La₄BiAsSe₂ in P2/m, no. 10
functional: MACE-MPA-0 (machine-learned potential)
bulk modulus B0: 59 GPa

Sc₆Bi₂SbSe₃ in C2/m, no. 12
functional: HSE06
bulk modulus B0: 76 GPa

Mg₃Pd₅AuZn₃ in Imm2, no. 44
functional: PBEsol
bulk modulus B0: 132 GPa

Ni₆Ga₈Al in R3̄, no. 148
functional: MACE-MPA-0 (machine-learned potential)
bulk modulus B0: 126 GPa